Calculated properties

compound	system	theory	remark	Fermi-contact term A_iso for Se-77, atom of highest spin density, q = +3 [MHz]
O vacancy with added Se near the amorphous Al2O3/amorphous InGaZnO4 interface	0.6 Å into the amorphous Al2O3 from interface 1	DFT-HSE06	one site in one model; this method missed its lab check	57.3